DFT results

[TASK on r2SCAN+rVV10 geometries] Sb-doped 2H-WSe2 (P63/mmc) with 1% of Se sites substituted (3.2×10²⁰ cm⁻³), bulk layered material, ordered neutral dopants, lattice constants fixed at pristine r2SCAN+rVV10 values, SOC neglected (remark: not checked against measurements): E_VBM − E_F (pristine host, rigid bands, equal hole concentration) = 0.210 eV, Fermi-level density of states N(E_F) for the same number of holes in rigid host bands = 2.4e+21 per eV per cm³
[DFT-r2SCAN] Mg-substituted GaSb (F-43m, 1.56% Mg occupancy on the Ga site, 2.7×10²⁰ cm⁻³), non-SOC calculation, ordered array of charge-neutral dopants, undoped r2SCAN+rVV10 cell parameters (remark: not checked against measurements): penetration of the Fermi level into the valence band = 0.158 eV, conduction band edge energy measured from the Fermi level = 0.668 eV
[TASK on r2SCAN geometries] InAlP2 (P-4m2) with Mg on 3.12% of the In sites (3.4×10²⁰ cm⁻³), ordered alloy, periodic array of neutral dopants, at the undoped r2SCAN lattice, no spin-orbit coupling (remark: not checked against measurements): E_VBM − E_F (pristine host, rigid bands, equal hole concentration) = 0.155 eV, Fermi-level density of states N(E_F) for the same number of holes in rigid host bands = 4.1e+21 per eV per cm³
[TASK on r2SCAN geometries] Cd-substituted GaSb (F-43m, 3.12% Cd occupancy on the Ga site, 5.5×10²⁰ cm⁻³), non-SOC calculation, ordered array of charge-neutral dopants, undoped r2SCAN+rVV10 cell parameters (remark: not checked against measurements): penetration of the Fermi level into the valence band = 0.260 eV, conduction band edge energy measured from the Fermi level = 1.125 eV
[TASK on r2SCAN geometries] ZnTe (F-43m) with 6.25% of the Te atoms replaced by P (1.1×10²¹ cm⁻³), non-SOC calculation, ordered array of charge-neutral dopants, undoped r2SCAN+rVV10 cell parameters (remark: not checked against measurements): penetration of the Fermi level into the valence band = 0.245 eV, conduction band edge energy measured from the Fermi level = 2.827 eV